Calculated properties

When La4PdSn8 (Pmm2) is calculated with r2SCAN meta-GGA, the ρλ along the worst axis is 108 ×10⁻¹⁶ Ω m².
When tetragonal AuLa₆Zn (I4/mmm) is calculated with r2SCAN meta-GGA, the ρλ along the worst axis is 143 ×10⁻¹⁶ Ω m².
We ran r2SCAN meta-GGA on hexagonal Al₆CuSi₂ (P-62m) and found that its ρλ along the worst axis is 12.4 ×10⁻¹⁶ Ω m².
When tetragonal Ga₃Pt₁₂Sb (P4/mmm) is calculated with r2SCAN meta-GGA, the ρλ along the worst axis is 62.8 ×10⁻¹⁶ Ω m².
We ran r2SCAN meta-GGA on orthorhombic InRh₂Si (Cmcm) and found that its ρλ along the worst axis is 30.4 ×10⁻¹⁶ Ω m².
When rhombohedral Ir₂MgZn₆ (R-3m) is calculated with r2SCAN meta-GGA, the ρλ along the worst axis is 27.3 ×10⁻¹⁶ Ω m².
When YMn4Ga4Al4 (I4/mmm) is calculated with r2SCAN meta-GGA, the ρλ along the worst axis is 18.7 ×10⁻¹⁶ Ω m² and the current spin polarisation P is 27 %.
When tetragonal CeNi₂Sn₂ (I4/mmm) is calculated with r2SCAN meta-GGA, the ρλ along the worst axis is 16.6 ×10⁻¹⁶ Ω m².